DFT results

Compound  Symmetry  System  Method  Remark  Result
AgCuSnTe3  P21/m  neutral Cu-on-Te antisite (next to 3 Ag, 2 Sn and 1 Te), 24-atom cell, from the pure elements  hybrid DFT (HSE06)  doubtful: it includes the strain energy of another functional's geometry  energy of formation 0.43 eV
BaPdCuSi  R3m  Ag substituting for Cu, 25% Ag  DFT (r2SCAN)  -  a-axis lattice constant 4.299 Å; c 16.98 Å; ⟨dNN⟩ (dopant site, 6-fold coordination) 2.674 Å; volume change per atom 2.048 %
TiVGe  P4/nmm, No. 129  -  DFT (r2SCAN)  -  ΔEf -0.64 eV per atom
TiRuCoAl  F-43m, No. 216  (110) face, 10.4 Å film  DFT (LDA)  -  computed band gap Eg 0.00 eV